C₄H₈N₁₀O₈ (space group P1̄, no. 2), +1.6% biaxial strain in the (010) plane, other dimensions held / ωB97X / calculated energy band gap: 8.62 eV
ScGa₂InN₄ (space group Pmm2, no. 25) / MVS / calculated energy band gap: 2.00 eV